First-principles data

Crystal & Symmetry & Functional & ⟨ω$_p$⟩ [eV] \\
\hline
B$_3$Mo$_2$NiV & Cmcm, no. 63 & r2SCAN+rVV10, from the Fermi surface & 2.27 \\
C$_3$I$_7$Y$_6$ & Cm, no. 8 & r2SCAN+rVV10, from the Fermi surface & 1.22 \\
NbV$_2$ & P6$_3$/mmc, no. 194 & r2SCAN, from the Fermi surface & 2.42 \\
Au$_3$Rb$_2$Zn$_3$ & P3m1, no. 156 & r2SCAN+rVV10, from the Fermi surface & 4.80 \\
Ho2CuSb4 & Pccm, no. 49 & r2SCAN+rVV10, from the Fermi surface & 4.86 \\
AlSi$_7$Ti$_4$ & I$\bar{4}$m2, no. 119 & r2SCAN, from the Fermi surface & 2.52 \\
C$_3$O$_4$Ti$_6$ & R$\bar{3}$m, no. 166 & r2SCAN+rVV10, from the Fermi surface & 3.75 \\
Ba$_2$Pd & Pnma, no. 62 & r2SCAN, from the Fermi surface & 2.12 \\